wurtzite GaN [P63mc], P_N-Fe_Ga associate, charge +1, spin 2, about C3v symmetry, nucleus: Ga with 4 N at 1.94 to 1.99 Å, 4.76 Å from the atom with the most spin by DD-PBE0 on HSE06 geometries (remark: may be spin-contaminated; the isotropic part lacks core polarization) -> isotropic hf interaction constant a of ⁶⁹Ga 0.70 MHz, b(⁶⁹Ga) (axial hf term, A∥ = a + 2b) 0.44 MHz